- amorphous gallium zinc oxide with an atomic Ga:Zn ratio of 2:1, Ga atom (bonded to 4 O; 3.78 Å from the defect) at an O vacancy (charge +2; the missing O was bonded to 3 Ga; nearest metals Ga at 2.0 Å, Ga at 2.5 Å, Ga at 3.1 Å, Ga at 3.5 Å and Ga at 3.5 Å): LAK on r²SCAN geometries (remark: such values missed their lab check; a learned potential made the glass) quadrupole interaction constant C_Q of the ⁷¹Ga nucleus 17.6 MHz
- N on O's site near the interface of amorphous HfO2 on amorphous InGaZn4O7, 0.2 Å into the amorphous InGaZn4O7 from interface 2, at a site bonded to 2 Hf + 1 Zn: hybrid DFT (HSE06) (remark: one site in one model; includes a wider rearrangement of the stack; not converged with the cell's size; this method missed its lab check) thermodynamic transition level ε(+5/+4) relative to the valence band maximum of amorphous InGaZn4O7 1.01 eV, thermodynamic transition level (+5/+4), energy below the conduction band minimum of amorphous InGaZn4O7 1.46 eV, thermodynamic transition level ε(+5/+4) relative to the valence band maximum of amorphous HfO2 1.03 eV, thermodynamic transition level (+5/+4), energy below the conduction band minimum of amorphous HfO2 4.52 eV
- HF2⁻-mediated Sn–O bond scission in the SnO2 model cluster Sn(OH)3-OSn(OH)3 in water, 1 M etchant, 2 more waters treated explicitly, bond from the metal to the incoming group forms first: ωB97M-V/C-PCM//B3LYP-D4 (remark: this method missed its lab check; includes the metal's uptake of water; the metal may hold too few waters; forms with a further bridge, which can be much lower, were left out) relative Gibbs energy of the pre-reactive complex (25 °C, separated reactants as zero) -65.7 kJ/mol, ΔG at 25 °C from the separated reactants to the first transition state (Sn–F bond formation with hydrogen transfer) -51.9 kJ/mol, Gibbs energy change at 25 °C from the separated reactants to the first intermediate (bond uncleaved, metal bearing a new group other than water) -118.6 kJ/mol, ΔG_TS2 relative to the free reactants (Sn-F bond forming, T = 25 °C) -99.4 kJ/mol, G_rel of intermediate 2 after coordination of a new non-water ligand to the metal and before bond cleavage (25 °C, reference: separated reactants) -165.4 kJ/mol, ΔG(separated reactants → Sn-O cleavage TS3) at 25 °C -112.4 kJ/mol
- second intermediate (IM2) in Si-N bond cleavage by HF(aq) in silicon nitride modeled as the cluster SiF3-NHSiH3, 1 further explicit water, etchant at 1 mol/L, associative path; at this point: adduct: B3LYP-D4/C-PCM Si–N distance to the leaving group 1.928 Å